Calculated properties

SrRu2GeAs (I4mm) by MACE-MPA-0 (machine-learned potential) → highest Gamma-point phonon wavenumber of the calculated cell 249.1 1/cm